Calculated properties

1. Pt2Ni2GeSi (P4mm): TM density of states within about 0.4 eV of the Fermi level 0.201 states/eV per atom
2. Hf6Sn2Ge(10-10) slab (P-62m, hexagonal), 13.1 Å thick film: SG4 calculated band gap 0.00 eV
3. AuSb(11-20) slab (R-3m, rhombohedral), 4.1 Å thick film: rev-vdW-DF2 calculated band gap 0.00 eV
4. Pd4Au5(100) slab (I4/mmm, tetragonal), 8.5 Å thick film: LDA (remark: doubtful) work function 5.29 eV